Calculated properties

Compound	System	Functional	Remark	Impurity segregation energy with respect to the substitutional position in bulk Cu (negative = attractive) [eV]
silicon at a Σ = 27 (115)[1-10] symmetrical tilt boundary in an fcc copper bicrystal	solute on the Cu site 0.7 Å away from the interface plane, boundary area of 1.00 nm² per solute atom	DFT-r2SCAN	this method missed its lab check	-0.08